Pb₄Te₄SeS [P2/m]; r²SCAN+rVV10; density of states within about 0.2 eV of the Fermi level 0.567 states/eV per atom
PtSi₂ [Pnnm]; r²SCAN+rVV10; formation energy -0.42 eV per atom
CsAu₂RhCl₆ [R3̄]; MACE-MPA-0 (machine-learned potential); volume 32.0 Å³ per atom
MoWSi₄ [Cmmm]; HSE06; volume 13.3 Å³ per atom
CaRu3SnGe [P-6m2]; PBEsol; lowest optical phonon at the zone centre (negative if imaginary) -144.1 cm⁻¹
BSiGeP [Cc]; MACE-MPA-0 (machine-learned potential); bulk modulus 113 GPa
H₂AsPZrO₆ [P3m1]; MACE-MPA-0+D3(BJ) (machine-learned potential); highest zone-centre vibration of the computed cell 2496 cm⁻¹
Al₂B₃P₄As [R3m]; r²SCANh; calculated band gap 1.24 eV
In₂Se [P3̄m1]; HSE06; lowest optical phonon at the zone centre (negative if imaginary) 77.53 cm⁻¹
Ba₂NI [R3̄m]; PET-OMAD-S (machine-learned potential); bulk modulus 37 GPa
TiMnRhSn [F-43m]; PBEsol; shear modulus (Hill average) 96.58 GPa; Young's modulus (Hill average) 250.3 GPa; elastic constant C11 323.8 GPa; elastic constant C12 144.4 GPa; elastic constant C44 101.5 GPa; Poisson's ratio (Hill average) 0.296
MoNi₂Ga [P4/mmm]; r²SCAN+SOC (remark: doubtful); mean Fermi velocity 3.480 10⁵ m/s